With PBE, we obtain for TaNb3Co8 in R3m a formation energy of -0.18 eV/atom.
Calculations on chalcopyrite silver aluminum selenide (under 3 GPa) with HSE06@PBE yield a calculated band gap Eg of 2.27 eV. In the lab, AgAlSe2 (chalcopyrite, I-42d) at ambient pressure shows a band gap of 2.55 eV.
With PBEsol, we obtain for SnPb2SeTe2 in P-3m1, no. 164 an electron effective mass of 0.12 m_0.
Calculations on SrPbAsBr in Pmm2 with PET-MAD-S 1.6+D3(BJ) (machine-learned potential) (remark: without LO-TO splitting) yield an ω_max(Γ) of 183 cm^-1.
Calculations on ordered Si0.5Ge0.5 in R-3m, no. 166 (ε_[11-20] = +1%, uniaxial) with PBEsol yield an E_strained − E_unstrained of 0.920 meV/atom and a σ (uniaxial, tension positive) of 1.390 GPa.
Calculations on spinel cadmium chromium sulfide in Fd-3m, no. 227 (ferromagnetic order) with r2SCAN yield a formation energy of -1.04 eV/atom.
Calculations on O3-NaRhO2 in R-3m (-3% biaxial strain in the (0001) plane) with PBEsol (remark: doubtful) yield a directionally averaged hole effective mass (harmonic mean) of 3.172 m_0.
With PBEsol, we obtain for ordered Cd0.6Hg0.4Se in I-4m2, no. 119 ((110) plane strained biaxially by -2.4%) a volume per atom of 28.1 Å^3/atom.